r2SCAN meta-GGA predicts that Sr3PdIn3 (C2/m) has an average QTAIM atomic volume of Sr of 22.6 Å³, an average QTAIM atomic volume of Pd of 30.2 Å³ and an average QTAIM atomic volume of In of 40.5 Å³.
r2SCAN meta-GGA predicts that Ba3Zn5Sc2O11 (F-43m) has an average QTAIM atomic volume of Ba of 23.6 Å³, an average QTAIM atomic volume of Zn of 10.2 Å³, an average QTAIM atomic volume of Sc of 8.4 Å³ and an average QTAIM atomic volume of O of 13.9 Å³.
r2SCAN meta-GGA gives SnNiAs (Pmn21, no. 31) an average QTAIM atomic volume of Ni of 13.3 Å³, an average QTAIM atomic volume of Sn of 21.1 Å³ and an average QTAIM atomic volume of As of 20.3 Å³.
r2SCAN meta-GGA predicts that SnAu5Ba6 (Immm, no. 71) has an average QTAIM atomic volume of Ba of 27.9 Å³, an average QTAIM atomic volume of Au of 37.0 Å³ and an average QTAIM atomic volume of Sn of 42.8 Å³.
r2SCAN meta-GGA gives SrLa2Fe6Si6 (I4/mmm) an average QTAIM atomic volume of Sr of 17.6 Å³, an average QTAIM atomic volume of La of 20.4 Å³, an average QTAIM atomic volume of Fe of 14.1 Å³ and an average QTAIM atomic volume of Si of 19.5 Å³.
r2SCAN meta-GGA gives Au5Sc (P-62m, no. 189) an average QTAIM atomic volume of Sc of 10.2 Å³ and an average QTAIM atomic volume of Au of 19.4 Å³.
r2SCAN meta-GGA gives HfTi4Sn (P6/mmm) an average QTAIM atomic volume of Hf of 20.2 Å³, an average QTAIM atomic volume of Ti of 15.9 Å³ and an average QTAIM atomic volume of Sn of 27.9 Å³.
r2SCAN+U gives VNbEu2O6 (P21/c, no. 14) an average QTAIM atomic volume of Eu of 16.2 Å³, an average QTAIM atomic volume of Nb of 8.9 Å³, an average QTAIM atomic volume of V of 8.3 Å³ and an average QTAIM atomic volume of O of 12.4 Å³.
r2SCAN meta-GGA gives ReCaBa2O6 (P-1, no. 2) an average QTAIM atomic volume of Ba of 22.9 Å³, an average QTAIM atomic volume of Ca of 10.8 Å³, an average QTAIM atomic volume of Re of 9.1 Å³ and an average QTAIM atomic volume of O of 13.5 Å³.
r2SCAN+rVV10 gives Ta6GdCl18 (R-3, no. 148) an average QTAIM atomic volume of Gd of 16.3 Å³, an average QTAIM atomic volume of Ta of 13.6 Å³ and an average QTAIM atomic volume of Cl of 27.4 Å³.
r2SCAN meta-GGA predicts that scandium trialuminide (P63/mmc, no. 194) has an average QTAIM atomic volume of Sc of 11.8 Å³ and an average QTAIM atomic volume of Al of 19.0 Å³.
r2SCAN meta-GGA predicts that Au2Pt3Pd3 (C2/m, no. 12) has an average QTAIM atomic volume of Pd of 14.5 Å³, an average QTAIM atomic volume of Pt of 16.4 Å³ and an average QTAIM atomic volume of Au of 16.4 Å³.